Calculated properties

Q: What does ωB97M-V//ωB97X-D3(BJ) give for the gas-phase DEA reaction IrF₂ + e⁻ → IrF + F⁻ (remark: not checked against measurements)?
A: The thermodynamic threshold (T = 0 K) is 1.58 eV.

Q: What does ωB97M-V//ωB97X-D3(BJ) give for the reaction Zr(SH)₄(g) + e⁻ → Zr(SH)₃(g) + SH⁺(g) + 2e⁻ (remark: not checked against measurements)?
A: The thermodynamic threshold (T = 0 K) is 14.16 eV.

Q: What does ωB97M-V//ωB97X-D3(BJ) give for gaseous P(SiH3)3 (name: tris(silyl)phosphine)?
A: The cation energy change on optimisation from the neutral molecule's geometry is -1.13 eV.

Task: estimate the HSE06 ΔSCF on r2SCAN geometries result for an O atom (neighbours Ga at 1.89 Å (which has 4 O), Zn at 1.95 Å (4 O), In at 2.18 Å (5 O), Zn at 2.21 Å (4 O); 2.48 Å from the defect) at an O vacancy holding one H (charge +1; as H on metal; the missing O was bonded to 1 Ga and 2 Zn; nearest metals Zn at 2.1 Å, Ga at 2.2 Å, Zn at 2.5 Å, Zn at 3.3 Å and Ga at 3.8 Å) in amorphous InGaZnO4 of low density (5.53 g/cm³) (remark: not checked against measurements; a learned potential made the glass; includes a lasting rearrangement of the glass; without the cell's charged background, about 0.2 eV higher per unit of positive charge).
Answer: XPS chemical shift ΔEb of the O 1s level relative to its mean in the defect-free film 0.67 eV

Q: What does RPBE on r2SCAN+rVV10 geometries give for a ferroelectric o-phase (Pca21) Hf₀.₅Zr₀.₅O₂ (001) layer between two grounded Mo (110) contacts (8 cation monolayers, ordered alloy, bcc Mo epitaxially strained to the film, abrupt interfaces, single domain, cubic fluorite reference for P, H added at the top interface (added atoms per outermost cation = 1/2)) (remark: not checked against measurements)?
A: The ferroelectric modulation of the two-interface mean electron barrier (P↑ minus P↓) is 0.26 eV and the areal energy difference ΔE/A (polarised up minus polarised down) is -0.20 J/m².

Q: What does rev-vdW-DF2//r2SCAN+rVV10 give for the etch step (*O)2Si(CH3)2 + HF(g) + HF(g) → (*O)2SiF(CH3) + CH4(g) + HF(g) (HF replacing CH3, with a second HF as the proton's relay) on amorphous SiO₂ functionalized with Si-CH₃ at 4.1 groups per nm² (1.45 nm² slab cell, reaction at the Si with starting bonds of 1.64 and 1.65 Å to O and 1.84 and 1.85 Å to C, of which the 1.85 Å one is cleaved) (remark: not checked against measurements; one patch of a glass that a learned potential made; one site of one small amorphous model)?
A: The combined adsorption energy E_ads of both molecules in the pre-reaction complex (negative if favourable) is -0.88 eV and the ΔE_rxn (separated reactants → separated products, best site found) is -2.22 eV.

Q: What does HSE06 on r2SCAN geometries give for an O vacancy holding one H (charge 0; as H on metal; the missing O was bonded to 1 Ga and 3 Zn; nearest metals Zn at 1.5 Å, Ga at 2.1 Å, Zn at 2.6 Å, Zn at 3.1 Å and Ga at 3.2 Å) in a-InGaZnO (In:Ga:Zn = 1:3:6) (remark: not checked against measurements; a learned potential made the glass; this form is never the stable one in HSE06)?
A: The standard deviation of the full EPR spectrum due to In, Ga and H hyperfine splittings is 67.5 mT, the rms width of the whole ESR spectrum from In, Ga and H hyperfine coupling with the dominant nucleus omitted is 42.0 mT and the normalized participation ratio of the spin density (~150-atom cell) is 0.049.

Task: estimate the rev-vdW-DF2//r2SCAN+rVV10 result for pyridine adsorbed on bare α-MoO3(010) (molecular adsorbate, areal density 0.77 nm⁻²).
Answer: E_ads (negative for stable adsorption) -0.28 eV

Task: estimate the RPBE//rev-vdW-DF2 result for the reaction Si2H6* + Br* → SiH3SiH2* + HBr* on Si-terminated NbSi2(10-12) (remark: not checked against measurements).
Answer: ΔEr (each adsorbed species calculated separately) 0.71 eV

Task: estimate the scalar-relativistic MP2 result for an isolated neutral Al–In atom pair (lowest-energy state found, zero impact parameter, as a function of c.m. collision energy) (remark: not checked against measurements).
Answer: apsis of the collision at 1 eV 1.975 Å, apsis of the collision at 3 eV 1.833 Å, apsis of the collision at 10 eV 1.581 Å, apsis of the collision at 30 eV 1.299 Å, apsis of the collision at 100 eV 1.014 Å and apsis of the collision at 300 eV 0.780 Å

Task: estimate the PBE0-D3(BJ) result for the gas-phase reaction Zn(C2H5)(acac) → ZnH(acac) + C2H4 (acac: acetylacetonate) (remark: the same calculation in ωB97M-V missed its lab check on main-group barriers).
Answer: activation enthalpy at 298 K (one step) 195.1 kJ/mol and activation entropy ΔS‡ at 298 K, 1 bar, one step -19 J/(mol K)

Q: What does rev-vdW-DF2//r2SCAN+rVV10 give for the reaction C2H5* + H* → C2H6(g) (recombinative desorption) at two neighbouring top atoms (Ga-C2H5 and Ga-H) on otherwise H-covered GaN(0001) (H on three top atoms in four, 1.05 nm² cell) (remark: r2SCAN+rVV10 missed its lab check on barriers)?
A: The activation energy is 2.24 eV and the reverse activation energy from the adsorbed products is 0.60 eV.

Q: What does HSE06 give for a boron–vacancy defect pair (B_Ge–V_Si) in zinc blende Si₀.₅Ge₀.₅ (No. 216) (an ordered alloy, charge -1, spin 1, about C3v symmetry, nucleus: Si with 4 Ge at 2.40 to 2.42 Å, 2.42 Å from the atom with the most spin, mean of 3 alike) (remark: the ground state is unsure; the isotropic part lacks core polarization)?
A: The isotropic hyperfine interaction with the ²⁹Si nucleus is -3.32 MHz and the A_dip(²⁹Si) (A∥ = A_iso + 2A_dip) is -1.16 MHz.

Q: What does r2SCAN give for an additional Ca atom in organosilicate glass (SiCOH) with a 25% fraction of CH₂ bridging groups (defect charge +1, EF at mid-gap, mean over cells (lowest-energy site in each)) (remark: not checked against measurements; the glass is a bond-switching model)?
A: The solution energy with respect to elemental bulk Ca is 0.05 eV and the solution energy with a gas-phase Ca atom as reference is -2.06 eV.

Task: estimate the rev-vdW-DF2//r2SCAN+rVV10 result for the reaction SiH3(NiPr2) → SiH2(NiPr2)* + H* (SiH3(NiPr2) = (diisopropylamino)silane) at a full inhibitor layer of aniline (bound by aniline → C6H6N* + ½ H2; 2.0 per nm²) on clean (110) surface of tungsten (supercell area of 1.48 nm²) (remark: not checked against measurements).
Answer: TS energy relative to separated reactants -3.18 eV, activation barrier from the adsorbed state 0.02 eV and E(adsorbed products) − E(separated reactants) -3.53 eV

Task: estimate the BEEF-vdW on rev-vdW-DF2 geometries result for an ordered monolayer of the phosphonic acid C11H26NO3P (R-PO(OH)2 → RPO3H* + ½ H2, R = 11-aminoundecyl) on pristine (0001) facet of Ru (grafting density 4.54 molecules/nm², 2 per simulation cell) (remark: this kind of calculation missed its lab check; such changes were mostly too negative).
Answer: Φ_coated − Φ_uncoated -2.76 eV